Computed values

- NaSr$_2$AcSe$_4$ [P2/m]: hybrid DFT (HSE06) ρ 5.018 g/cm³, avg. NN distance r$_{NN}$ 3.088 Å, cell parameter a 7.582 Å, cell length b 4.463 Å, cell parameter along the c axis 7.656 Å, angle between the a and c axes of the conventional cell 108.8 deg